Simulation summary

According to DFT-r2SCAN, kappa-phase Hf9Mo4Fe has a shear modulus of 48 GPa and a Young's modulus of 130 GPa.

According to DFT-r2SCAN, Y2CoIn6 (Cmmm) has a shear modulus of 20 GPa and a Young's modulus of 53 GPa.